DFT results

Sn$_{2}$Co$_{2}$Th in P4/nmm by DFT-r2SCAN -> net magnetization 0.00 μB/atom
Be3(SO4)2Cl2 in C2221 by DFT-HSE06 -> net magnetization 0.00 μB/atom